Ti2Au2Zn [I4/mmm] was studied in DFT (r2SCAN), where its maximum local magnetic moment equals 0.51 Bohr magnetons, its net magnetization equals 0.00 T, its spin polarization ratio at the Fermi energy (absolute value) equals 0.00 % and its magnetic energy difference ΔE = E_other − E_FM (lowest-energy other order) equals -7 meV per magnetic atom.

MgLa2Si2 [Immm, #71] was studied in DFT (r2SCAN), where its maximum local magnetic moment equals 0.21 Bohr magnetons, its net magnetization equals 0.13 T and its spin polarization ratio at the Fermi energy (absolute value) equals 32 %.

Heusler Pd2MnGe [Fm-3m] was studied in DFT (r2SCAN), where its maximum local magnetic moment equals 4.11 Bohr magnetons, its net magnetization equals 0.85 T, its spin polarization ratio at the Fermi energy (absolute value) equals 6 % and its magnetic energy difference ΔE = E_other − E_FM (lowest-energy other order) equals 32 meV per magnetic atom. In the lab, Pd2MnGe (Fm-3m) shows a saturation moment per atom of 0.8 μB.

AlFeN [P4/mmm, #123] was studied in DFT (r2SCAN) (remark: the magnetic order is undecided), where its maximum local magnetic moment equals 2.74 Bohr magnetons, its net magnetization equals 1.07 T, its spin polarization ratio at the Fermi energy (absolute value) equals 70 % and its magnetic energy difference ΔE = E_other − E_FM (lowest-energy other order) equals 0.0 meV per magnetic atom.

Within r²SCAN+U, Na3Dy4Cu24ZnO32 [I23] (remark: 4f moments left out) is found to have a maximum local magnetic moment of 0.57 Bohr magnetons, a net magnetization of 0.00 T, a spin polarization ratio at the Fermi energy (absolute value) of 0.00 % and a magnetic energy difference ΔE = E_other − E_FM (lowest-energy other order) of -53 meV per magnetic atom.

Ag2Sr2O5 [P4_2/m, #84] was studied in DFT (r2SCAN) (remark: the magnetic order is undecided), where its maximum local magnetic moment equals 0.35 Bohr magnetons, its net magnetization equals 0.04 T, its spin polarization ratio at the Fermi energy (absolute value) equals 13 % and its magnetic energy difference ΔE = E_other − E_FM (lowest-energy other order) equals 0.0 meV per magnetic atom.

AgZnF4 [P21/c] was studied in DFT (r2SCAN), where its maximum local magnetic moment equals 0.51 Bohr magnetons, its net magnetization equals 0.00 T and its magnetic energy difference ΔE = E_other − E_FM (lowest-energy other order) equals -33 meV per magnetic atom.

Y7TiGeW7O32 [P1, #1] was studied in r²SCAN+U (remark: the magnetic order is undecided), where its maximum local magnetic moment equals 0.42 Bohr magnetons and its net magnetization equals 0.02 T.